compound & case & theory & remark & result \\
\hline
amorphous InGaZnO4 (cooled at 270 K/ps) & Ga atom (bonded to 5 O; 3.61 Å from the defect) at interstitial H (charge +1; as a hydroxyl; nearest metals Ga at 2.5 Å, In at 2.7 Å, Zn at 3.0 Å, In at 3.2 Å and Ga at 3.6 Å) & HSE06 on r2SCAN geometries & such values missed their lab check; a learned potential made the glass; the sign means little, as η is near 1 & ⁷¹Ga quadrupole coupling constant (C_Q) 7.7 MHz \\
amorphous In-Ga-O with In:Ga = 1:1 & Ga atom (bonded to 5 O at 1.85 to 2.35 Å), defect-free, quenched sample 2 & r2SCAN with semicore states & such values missed their lab check; a learned potential made the glass & ⁷¹Ga quadrupole coupling constant (C_Q) -25.8 MHz \\
amorphous Ga-Zn-O with Ga:Zn = 5:1 & Ga atom (bonded to 4 O; to 5 O without the defect; 3.69 Å from the defect) at an O vacancy (charge +2; the missing O was bonded to 3 Ga and 1 Zn; nearest metals Ga at 1.9 Å, Zn at 2.4 Å, Ga at 2.4 Å, Ga at 2.5 Å and Ga at 3.2 Å) & HSE06 on r2SCAN geometries & such values missed their lab check; a learned potential made the glass & ⁷¹Ga quadrupole coupling constant (C_Q) -16.4 MHz \\
Ga$_{2}$O$_{3}$ in the amorphous state & Ga atom (bonded to 4 O; to 5 O without the defect; 2.44 Å from the defect) at an O vacancy (charge +2; the missing O was bonded to 3 Ga; nearest metals Ga at 1.8 Å, Ga at 2.2 Å, Ga at 2.4 Å, Ga at 2.4 Å and Ga at 3.2 Å) & DFT-r2SCAN & such values missed their lab check; a learned potential made the glass; includes a lasting rearrangement of the glass & ⁷¹Ga quadrupole coupling constant (C_Q) 14.1 MHz; electric field gradient asymmetry parameter 0.21 \\
amorphous InGaZnO_x (In/Ga/Zn molar ratio 2/2/1) & Ga atom (bonded to 4 O; 3.01 Å from the defect) at interstitial H (charge +1; as a hydroxyl; nearest metals Ga at 2.4 Å, Zn at 2.6 Å, In at 2.7 Å, Ga at 2.8 Å and In at 2.9 Å) & LAK on r2SCAN geometries & such values missed their lab check; a learned potential made the glass & ⁷¹Ga quadrupole coupling constant (C_Q) 24.8 MHz \\
amorphous In-Ga-Zn oxide (In:Ga:Zn = 1:3:2) & Ga atom (bonded to 4 O; 3.83 Å from the defect) at an O vacancy (charge 0; the missing O was bonded to 2 In, 1 Ga and 1 Zn; nearest metals In at 1.4 Å, Ga at 1.6 Å, In at 2.5 Å, Zn at 2.6 Å and Ga at 3.7 Å) & LAK on r2SCAN geometries & such values missed their lab check; a learned potential made the glass & ⁷¹Ga quadrupole coupling constant (C_Q) 17.8 MHz \\
amorphous In-Ga-Zn oxide (In:Ga:Zn = 1:2:1) & Ga atom (bonded to 4 O; to 5 O without the defect; 2.36 Å from the defect) at an O vacancy (charge +2; the missing O was bonded to 1 In, 2 Ga and 1 Zn; nearest metals Ga at 2.4 Å, Zn at 2.5 Å, In at 2.5 Å, Ga at 2.8 Å and Ga at 3.6 Å) & LAK on r2SCAN geometries & such values missed their lab check; a learned potential made the glass & ⁷¹Ga quadrupole coupling constant (C_Q) 14.5 MHz \\
amorphous Ga-Zn-O with Ga:Zn = 2:1 & Ga atom (bonded to 4 O; 3.49 Å from the defect) at an O vacancy holding one H (charge -1; as H on metal; the missing O was bonded to 2 Ga and 1 Zn; nearest metals Ga at 1.3 Å, Ga at 2.0 Å, Zn at 2.1 Å, Ga at 3.1 Å and Ga at 3.3 Å) & HSE06 on r2SCAN geometries & such values missed their lab check; a learned potential made the glass; metals trap two of the electrons, and in HSE06 such forms are almost never as stable as charge +1 & ⁷¹Ga quadrupole coupling constant (C_Q) -10.3 MHz \\